DFT results

| Formula | Theory | Remark | Activation energy from the adsorbed reactant [eV] |
|---|---|---|---|
| decomposition of chemisorbed or physisorbed TiH(NH)F to surface-bound TiH(NH) and F on N/Ti-terminated TiN(100) | r²SCAN+rVV10//rev-vdW-DF2 | the same calculation in rev-vdW-DF2 missed its lab check | 1.88 |